DFT results

crystal	space group	system	theory	result
SrAl2ZrO6	P4/mmm, no. 123	external pressure of 2 GPa	DFT-r2SCAN	cell length a 3.672 Å; lattice constant c 7.352 Å; volumetric mass density 5.506 g cm⁻³; average nearest-neighbor distance 1.974 Å; shortest bond length from Al to its first coordination sphere 1.815 Å; first-shell Al bond distance (max.) 1.861 Å
Ge3Sn3Si2	Cm	-	DFT-PBE	cell length a 10.55 Å; b-axis length 4.258 Å; lattice constant c 10.30 Å; volumetric mass density 4.521 g cm⁻³; average nearest-neighbor distance 2.525 Å; cell angle beta (conventional cell) 90.03 °
CsRbSCl6	I-4m2, no. 119	-	DFT-PBEsol	cell length a 7.078 Å; lattice constant c 10.01 Å; volumetric mass density 3.068 g cm⁻³; average nearest-neighbor distance 2.589 Å
ScInAlN3	Imm2	+2.4% uniaxial strain along [001]	DFT-PBEsol	cell length a 3.099 Å; b-axis length 4.424 Å; lattice constant c 9.526 Å; volumetric mass density 5.817 g cm⁻³; average nearest-neighbor distance 2.135 Å; shortest bond length from Sc to its first coordination sphere 2.154 Å